DFT results

Compound  Symmetry  Case  Method  Remark  E_seg per Sc atom (bulk → relaxed cleavage surface, negative values weaken cohesion) [eV]  Relative shift of the relaxed separation work from the pure-crystal value [%]  Relaxed work of separation W_sep (both surfaces combined) [J/m^2]
aluminum oxide  R-3c  (01-12) cleavage through a layer of substitutional Sc on Al sites, corundum-type structure, 2.05 Sc per nm² or 1 per 2 primitive cells of the plane, neutral cell, cut between atomic planes 1.35 Å apart, with O outermost on both sides  PBEsol on rescaled r2SCAN geometries  not checked against measurements; may depend on the slab's thickness  -0.91  -8.1  3.38